Computed values

InGaZnO4 quenched into the amorphous state at 3 K ps⁻¹, Ga atom (bonded to 5 O; 1.60 Å from the defect) at an O vacancy holding one H (charge +1; as H on metal; the missing O was bonded to 3 Ga; nearest metals Ga at 1.6 Å, Ga at 2.1 Å, Ga at 2.7 Å, Ga at 2.8 Å and In at 3.3 Å)
functional: DFT-r2SCAN
remark: not checked against measurements; a learned potential made the glass; includes a lasting rearrangement of the glass; without the cell's charged background, about 0.2 eV higher per unit of positive charge; with the core hole its sign may differ
initial-state Ga 1s core-level binding energy shift relative to the Ga average in the defect-free film: 0.38 eV
Ga 1s BE shift (initial state only, same atom, defective minus pristine): 0.06 eV

am-Ga2O3, Ga atom (bonded to 5 O; 2.99 Å from the defect) at an O vacancy holding one H (charge -1; as H on metal; the missing O was bonded to 3 Ga; nearest metals Ga at 1.3 Å, Ga at 1.6 Å, Ga at 2.6 Å, Ga at 3.5 Å and Ga at 3.5 Å)
functional: DFT-r2SCAN
remark: not checked against measurements; a learned potential made the glass; metals trap two of the electrons, and in HSE06 such forms are almost never as stable as charge +1; without the cell's charged background, about 0.2 eV higher per unit of positive charge; with the core hole its sign may differ
initial-state Ga 1s core-level binding energy shift relative to the Ga average in the defect-free film: 0.65 eV
Ga 1s BE shift (initial state only, same atom, defective minus pristine): 0.46 eV